| compound | symmetry | case | experiment | theory | remark | result |
|---|---|---|---|---|---|---|
| scandium arsenate | Pbcn, orthorhombic | - | - | GAM | doubtful: it includes the strain energy of another functional's geometry | formation enthalpy -1.9 eV atom⁻¹ |
| Hf1 Mo2 N4 Nb1 | P3m1, trigonal | - | - | r2SCAN meta-GGA | doubtful: the average over energy may be far from the value at the Fermi level itself, and can even change the other way | DOS near EF (about ±0.2 eV) 0.510 states/eV per atom |
| Bi1 O8 Sb1 V2 | P2, monoclinic | - | - | r2SCAN meta-GGA | - | Bi–neighbour distance averaged over the 4 closest atoms 2.206 Å; Sb–neighbour distance averaged over the 4 closest atoms 2.108 Å |
| Ga4P2AsSb | P3m1 | - | - | GFN1-xTB (tight binding) | - | polycrystalline shear modulus in the Voigt-Reuss-Hill approximation 27.67 GPa; Young's modulus (Voigt–Reuss–Hill average) 72.31 GPa; single-crystal elastic constant C11 99.95 GPa; single-crystal elastic constant C12 49.93 GPa; single-crystal elastic constant C13 32.40 GPa; single-crystal elastic constant C33 132.3 GPa |
| TiHfCr4 | F-43m | - | - | HSE06 hybrid DFT | - | DOS near EF (about ±0.2 eV) 0.355 states/eV per atom; polycrystalline shear modulus in the Voigt-Reuss-Hill approximation 72.93 GPa; Young's modulus (Voigt–Reuss–Hill average) 197.1 GPa; single-crystal elastic constant C11 292.4 GPa; single-crystal elastic constant C12 185.4 GPa; single-crystal elastic constant C44 89.74 GPa |
| S4 Sn1 Ti1 | I-4, tetragonal | - | - | SOGGA11-X | - | theoretical direct gap Eg,dir 4.151 eV |
| ordered Sn0.5Ge0.125Si0.375 | Cm, monoclinic | - | - | HSE06 hybrid DFT | - | cell volume per atom 28 A^3/atom |
| NBT | Imm2, orthorhombic | at the lattice parameters of NaBiHf2O6 | - | r2SCAN meta-GGA | - | average distance from each atom to its closest neighbor 1.953 Å; average nearest-neighbor distance at the 6-coordinate Ti site 2.050 Å |
| Hf2 In1 Mo1 | P4/mmm, tetragonal | - | - | DFT (PBEsol) | - | theoretical electronic band gap 0.0 eV |
| Mg2Au3Sb | P-3m1 | - | - | PET-MAD-S 1.6 (machine-learned potential) | - | formation enthalpy -0.4 eV atom⁻¹ |
| Hf1 S2 Te2 W1 | P-6m2, hexagonal | - | - | DFT-LDA | without LO-TO splitting | highest optical phonon frequency at Γ 369 1/cm |
| Au3 Cu2 La1 | P6/mmm, hexagonal | - | - | DFT (PBEsol) | doubtful | ρab (phonon-limited, 300 K) 37.20 micro-ohm cm; EPC constant λ 0.511 |
| F1 Lu1 S1 | P4/nmm, tetragonal | - | - | DFT (PBEsol) | doubtful | ⟨ε∞⟩ 6.207; directionally averaged long-wavelength refractive index 2.491 |
| Br1 Co1 O6 Sr1 | P312, trigonal | -0.5% [0001] uniaxial strain | - | r2SCAN meta-GGA | - | a-axis length 4.878 Å; lattice parameter c 5.413 Å; D_calc 4.800 g cm⁻³; average distance from each atom to its closest neighbor 1.898 Å; shortest bond length from O to its first coordination sphere 1.817 Å; longest O–X distance (X = first-shell neighbor) 1.873 Å |
| MgCu2SiS2Se2 | C2 | - | - | sX-LDA | - | theoretical electronic band gap 2.5 eV |
| boron bromide | P63/m, hexagonal | external pressure of 3 GPa | - | HSE06+D3 | - | lowest optical phonon frequency at Γ (imaginary shown as negative) 41.91 1/cm |
| As1 Cu3 Se2 Te2 | C2, monoclinic | - | - | HSE06 hybrid DFT | doubtful | theoretical direct gap Eg,dir 0.259 eV |
| SrCuGe | P63/mmc | +0.8% biaxial strain in the (11-20) plane | - | DFT-LDA | - | cell volume per atom 22 A^3/atom |
| Al3 Cu3 Nb1 Ta1 | P4mm, tetragonal | - | - | DFT (PBEsol) | - | single-crystal elastic constant C33 206.5 GPa; single-crystal elastic constant C44 77.17 GPa; Poisson's ratio (Voigt–Reuss–Hill average) 0.297; polycrystalline longitudinal sound velocity 5.539 km/s; shear sound speed (polycrystalline) 2.978 km/s; elastic-constant Debye temperature TD 406.1 K |
| Cu2 I1 La2 | P-6m2, hexagonal | - | - | r2SCAN meta-GGA | - | formation enthalpy -0.7 eV atom⁻¹ |
| Ti2MoAl2 | Amm2 | - | - | optB88-vdW | doubtful: it includes the strain energy of another functional's geometry | formation enthalpy -0.3 eV atom⁻¹ |
| YZnBC | P4/nmm | - | - | HSE06 hybrid DFT | - | single-crystal elastic constant C33 270.0 GPa; single-crystal elastic constant C44 67.56 GPa; Poisson's ratio (Voigt–Reuss–Hill average) 0.236; polycrystalline longitudinal sound velocity 6.358 km/s; shear sound speed (polycrystalline) 3.735 km/s; elastic-constant Debye temperature TD 520.3 K |
| L12 trinickel aluminide | - | - | saturation moment per atom = 0.0575 μB (L12) | optB88-vdW | - | net spin moment 0.2 μB per atom |
| Ba2 Fe1 Li1 | R3m, rhombohedral | - | - | AM05 | not the ground state; doubtful: it includes the strain energy of another functional's geometry | formation enthalpy 0.5 eV atom⁻¹ |